{"compound": "Y2Ni2Al3", "space_group": "C2/m, #12", "method": "r2SCAN", "bulk modulus of elasticity [GPa]": 95.9}
{"compound": "K2Pt", "space_group": "Fm-3m, #225", "method": "r²SCAN shifted to the HSE06 gap", "linear absorption coefficient (direct transitions, 589 nm) [per μm]": 0.00, "ideal solar cell efficiency for a 0.5 μm thick absorber with direct absorption only [%]": 15.3}
{"compound": "CaVF4", "space_group": "I4_1md, #109", "method": "r²SCAN+U", "electron effective mass for density of states calculations [m0]": 0.37, "effective DOS N_c (T = 300 K) [cm^-3]": 5.6e+18, "E(next same-spin CB) − E(lowest CB) [eV]": 1.03, "separation between E_c↑ and E_c↓ [eV]": 0.36, "hole effective mass [m0]": 32, "hole density-of-states effective mass [m0]": 20}
{"compound": "LaCoIn2", "space_group": "Cmcm", "method": "r2SCAN", "CIELAB lightness": 77, "a* (CIELAB colour)": -1, "CIE b*": 1, "CIE 1976 a,b chroma": 1}
{"compound": "C15H16N2O3S", "space_group": "P-1", "method": "r²SCAN+rVV10", "mean atoms-in-molecules (AIM) charge on C [e]": 0.12, "mean atoms-in-molecules (AIM) charge on H [e]": 0.12, "mean atoms-in-molecules (AIM) charge on O [e]": -1.35, "mean atoms-in-molecules (AIM) charge on N [e]": -1.39, "mean atoms-in-molecules (AIM) charge on S [e]": 3.18}
{"compound": "AgVAsO6", "space_group": "C2/c, #15", "method": "r2SCAN", "energy separation to the next valence band of the same spin [eV]": 0.00}
{"compound": "Ti3RhPd2", "space_group": "Pmmm", "method": "r2SCAN", "theoretical energy band gap [eV]": 0.00}
{"compound": "C4H7BrINS2", "space_group": "Cc", "method": "r²SCAN+rVV10", "ΔE(VB1–VB2) [eV]": 0.00}
{"compound": "Mg3Pd2AgIn3", "space_group": "P-62m", "method": "r2SCAN", "real part of the dielectric constant at a wavelength of 633 nm": -14, "optical dielectric constant (imaginary part, 633 nm)": 11}
{"compound": "Pd14AgTe", "space_group": "Amm2, #38", "method": "r2SCAN", "magnetization M [μ_B/atom]": 0.15}
{"compound": "NaTlGa2Cl8", "space_group": "R-3, #148", "method": "r²SCAN+rVV10", "theoretical energy band gap [eV]": 5.32}
{"compound": "GaSnO2", "space_group": "R-3m, #166", "method": "r2SCAN", "elastic stiffness C11 [GPa]": 259, "elastic stiffness C12 [GPa]": 118, "elastic stiffness C13 [GPa]": 48.6, "elastic stiffness C33 [GPa]": 374, "elastic stiffness C44 [GPa]": 32.7, "elastic stiffness C14 [GPa]": 5.0}